DFT results

uncovered, distorted (100) face of TaN in its cubic phase, surface Ta atom (bonded to 5 N, and to 2 C of the adsorbate; 0.6 Å below the adsorbate-free surface's top heavy atom) beside intact adsorbed aniline, 0.65 nm⁻² coverage
functional: PBEsol ΔSCF on r²SCAN+rVV10 geometries
remark: its lab check passed, but had no case like this; the thin slab distorts; the surface is metastable, as it has a lower form; the slab is probably too thin, so it may be 0.4 eV off
core-level Ta 4f7/2 binding-energy shift (relative to the substrate's own line): -0.25 eV